Simulation summary

RuCo$_2$Ni$_2$RhAl$_6$ (space group Pmm2, no. 25) / SCAN (remark: doubtful: it includes the strain energy of another functional's geometry) / alloy formation enthalpy from the Pmm2 parent compounds RuCo$_2$Ni$_3$Al$_6$ and RuCo$_2$Rh$_3$Al$_6$: 2.468 meV per atom